First-principles data

- an O vacancy in amorphous In-Ga-Zn oxide (In:Ga:Zn = 2:1:2), mean over 4 sites with 1 In + 1 Ga + 1 Zn around the O site: HSE06 (remark: a learned potential made the glass; probably too shallow; leaves out levels buried in the valence band; some of its traps are shallow in r2SCAN, and may ionise in a larger cell) occupied KS defect level relative to the CBM, charge state 0 -1.28 eV
- single H trapped at an O vacancy in amorphous Ga–Zn–O with an Ga:Zn cation ratio of 2:1, average of 12 sites, each surrounded by 2 Ga + 1 Zn: HSE06 (remark: a learned potential made the glass; not checked against measurements; leaves out levels buried in the valence band; some of its traps are shallow in r2SCAN, and may ionise in a larger cell) occupied KS defect level relative to the CBM, charge state -1 -1.75 eV
- V_O + 1H defect complex in low-density a-InGaZnO4, ρ = 5.53 g cm⁻³, average of 3 sites, each surrounded by 2 In + 1 Ga: HSE06 (remark: a learned potential made the glass; not checked against measurements; leaves out levels buried in the valence band; some of its traps are shallow in r2SCAN, and may ionise in a larger cell) occupied KS defect level relative to the CBM, charge state -1 -1.06 eV
- oxygen vacancy in amorphous In–Zn–O (In:Zn = 5:1), avg. over sites: r²SCAN (remark: a learned potential made the glass; probably too shallow; leaves out levels buried in the valence band, so may be too shallow; some of its traps are shallow in r2SCAN, and may ionise in a larger cell) occupied KS defect level relative to the CBM, charge state 0 -0.25 eV
- V_O defect in amorphous In-Ga-Zn oxide, In/Ga/Zn = 1/3/6, O site coordinated to 4 Zn, mean of 3 sites: HSE06 (remark: a learned potential made the glass; probably too shallow; leaves out levels buried in the valence band; some of its traps are shallow in r2SCAN, and may ionise in a larger cell) occupied KS defect level relative to the CBM, charge state 0 -1.78 eV
- one H atom captured in an O vacancy in a-InGaZnO_x (In:Ga:Zn = 1:1:4), avg. over sites: HSE06 (relaxed in HSE06) (remark: a learned potential made the glass; not checked against measurements; leaves out levels buried in the valence band, so may be too shallow; some of its traps are shallow in r2SCAN, and may ionise in a larger cell) occupied KS defect level relative to the CBM, charge state -1 -0.82 eV
- oxygen vacancy in amorphous In–Zn–O (In:Zn = 1:1), avg. over sites: HISS (remark: a learned potential made the glass; leaves out levels buried in the valence band, so may be too shallow; some of its traps are shallow in r2SCAN, and may ionise in a larger cell) occupied KS defect level relative to the CBM, charge state 0 -1.38 eV
- single H trapped at an O vacancy in amorphous Ga–Zn–O with an Ga:Zn cation ratio of 1:2, average of 4 sites, each surrounded by 1 Ga + 2 Zn: HSE06 (remark: a learned potential made the glass; not checked against measurements; leaves out levels buried in the valence band; some of its traps are shallow in r2SCAN, and may ionise in a larger cell) occupied KS defect level relative to the CBM, charge state -1 -1.24 eV